Computed values

Sc₄SnC₂Se [P6̄m2, #187] by PBEsol → volume 16.9 Å3/atom
CaNiF₆ [R3̄, #148] by LDA → ΔHf -2.58 eV atom⁻¹